We ran r²SCAN+rVV10 on the band of the Si-O stretch of OH bonded to Si (mixed with the bend of OH bonded to Si; motion of the slab's own bonds; 8 modes per cell) at the reacting site after the step O-SiMe3* + AlCl3 → O-AlCl2* + SiMe3Cl (earlier: SiMe3(NMe2) binds at O-H and loses NMe2 as HNMe2) on low-cristobalite SiO2(101) (single-silanol coverage: 4.9 nm⁻²) (1.6 nm² supercell) (remark: such values missed their lab check in r2SCAN+rVV10; the product may have lower forms) and found that its intensity-weighted centroid of the harmonic frequencies is 935 cm⁻¹ and its harmonic vibrational frequency upon H-to-D isotopic substitution is 904 cm⁻¹.
When the reaction SiH3CH3(g) + H* → SiH2CH3* + H2(g) (exchange with a surface group; the two bonds swap partners) at a surface Ge atom on hydrogen-terminated Ge(111) surface (surface cell area 1.25 nm²) is calculated with r²SCAN+rVV10, the d(Si–Ge) at the TS (bond formed) is 2.93 angstrom, the transition-state interatomic distance of the H–H bond made in the reaction is 0.93 angstrom, the d(Si–H) at the TS (bond cleaved) is 1.73 angstrom, the d(Ge–H) at the TS (bond cleaved) is 2.08 angstrom and the lower bound on ν‡ (imaginary mode, absolute value) is 991 cm⁻¹.
When the reaction Zn-O + CH3OH → Zn-OCH3 + H-O of one molecule with one Zn-O bond in glassy InGaZnO4 (at one 1.97 Å bond of the attacked ZnO4 unit, selected for low transition-state energy, the leaving O bound to 2 Zn and 2 In at 84°, 113° and 166° from the bond) is calculated with r²SCAN on r²SCAN+rVV10 geometries (remark: not checked against measurements; a learned potential made the glass; other bonds change too; the search is unsure in glasses with a metal), the relative energy ΔE of the reactant complex (free gas + empty glass = 0) is 1.31 eV.
When Hf migration by the vacancy mechanism in NbC (space group Fm-3m) (on Nb's site, paired with a vacancy of Nb, rich limits set by the pure elements or spontaneous vacancies, ignoring other compounds) is calculated with r2SCAN (remark: this method missed its lab check; diffusion in real samples may be far faster), the Ea for diffusion, equilibrium cv, Nb-rich is 8.31 eV and the Ea for diffusion, equilibrium cv, C-rich is 8.25 eV.
When H interstitial in amorphous In-Y-O (In:Y = 5:1) is calculated with HSE06 (relaxed in HSE06) (remark: a learned potential made the glass; not checked against measurements; only 4 of 12 sites gave a value; a larger cell would probably lower r2SCAN's barrier at some sites), the std. dev. over sites of the lowest single-hop barrier, H from metal to hydroxyl, charge -1 is 0.45 eV.
When α-Ga2O3 (R-3c) with In on 6.25% of the Ga sites (2.6×10²¹ cm⁻³) (periodic array of neutral dopants, at the undoped r2SCAN lattice, no spin-orbit coupling) is calculated with r2SCAN (remark: the same calculation in HSE06 missed its lab check), the calculated dopant-induced band-gap change ΔEg between host-derived band edges is 0.022 eV.
When the gas-phase reaction Al(iPr-amd)3 + H2O → Al(OH)(iPr-amd)2 + HiPr-amd (iPr-amd: N,N'-diisopropylacetamidinato) is calculated with transition-state theory on ωB97M(2)//PBE0-D3(BJ) (remark: not checked against measurements; the barrier from the reactants' complex may be much higher), the base-10 logarithm of the per-molecule reaction rate in s⁻¹ at 300 °C and p(co-reactant) = 100 Pa is -2.5 and the base-10 logarithm of the per-molecule reaction rate in s⁻¹ at 400 °C and p(co-reactant) = 100 Pa is -1.8.
We ran DD-PBE0 + transition-state theory with r²SCAN prefactors on an O vacancy in amorphous In-Ga-Zn oxide (In:Ga:Zn = 1:4:1) (mean over sites) (remark: a learned potential made the glass; not checked against measurements) and found that its log10 of the vacancy jump rate in Hz at 100 °C, lowest-barrier jump, charge state +2 is 3.8, its log10 of the vacancy jump rate in Hz at 250 °C, lowest-barrier jump, charge state +2 is 6.5 and its log10 of the vacancy jump rate in Hz at 400 °C, lowest-barrier jump, charge state +2 is 8.0.